Simulation summary

Q: What does PBEsol give for the band of the symmetric C-H stretch of CH3 bonded to N (3 modes per cell) at the reacting site after the step Si-H* + Hf(NEtMe)4 → Si-Hf(NEtMe)3* + HNEtMe on Si(111), with one H on each top Si atom (1.2 nm² cell) (remark: the product may have lower forms)?
A: The mean bond distance of the stretching bonds is 1.112 Å.

Task: estimate the rev-vdW-DF2 result for one tantalum atom incorporated on the cobalt sublattice of CoSi at 0.9 Å below the Co/Si-terminated (100) face.
Answer: signed vertical distance of Ta above the clean slab's top atoms -0.57 Å, shift of Ta from its lattice site 0.44 Å, d_min(Ta–Si) 2.56 Å, d_min(Ta–Co) 2.69 Å, atoms-in-molecules (AIM) charge of tantalum 1.00 e and maximum host-atom displacement 0.75 Å

Task: estimate the ωB97M-V/SMD//B3LYP-D4 with no outer waters result for the aqueous conversion of [Y(OH)3(H2O)4] (capped octahedral, singlet) to [Y(OH)3(H2O)3] (octahedral, singlet) (balanced by liquid water) (remark: not checked against measurements).
Answer: standard Gibbs free energy change at 25 °C -18.1 kJ/mol

Task: estimate the r2SCAN+rVV10 result for Mo/Mo(110), single adatom at a close-packed step with alternating Mo and Si edge atoms (remark: this method missed its lab check on metal adatoms; the slab's magnetism may be an artefact; the added element's arrangement is assumed; one such structure, met by chance).
Answer: E_ads (free-atom reference) after it has entered or rearranged the surface -5.420 eV